First-principles data

orthorhombic ZnInAlO<sub>4</sub> (Imma), uniaxial [010] strain of -4.5%, laterally clamped / r2SCAN meta-GGA (remark: doubtful) / harmonic mean of the directional hole effective masses 1.371 m₀ / strain energy 21.75 meV atom⁻¹
trigonal Nb<sub>2</sub>W<sub>2</sub>SSe<sub>7</sub> (P3m1) / r2SCAN+D3(BJ) / volume 20.9 Å^3/atom
monoclinic Ga<sub>3</sub>PAs<sub>2</sub> (Cm) / SCAN (remark: doubtful: it includes the strain energy of another functional's geometry) / E − E(Cm order, 44% unlike pairs) 0.540 meV atom⁻¹
tetragonal HfAl (P4/mmm) / PET-OMat-S (machine-learned potential) / volume 18.8 Å^3/atom